Calculated properties

- KSnP (space group P3m1): PBEsol hole mass (harmonic mean over directions) 0.413 m_e, shear modulus (Hill average) 17.71 GPa, Young's modulus (Hill average) 44.60 GPa, elastic constant C11 70.53 GPa, elastic constant C12 18.79 GPa
- ordered Sn0.25Si0.75 (space group P3m1): SevenNet-l3i5 (machine-learned potential) lowest optical phonon at the zone centre (negative if imaginary) 39.29 cm⁻¹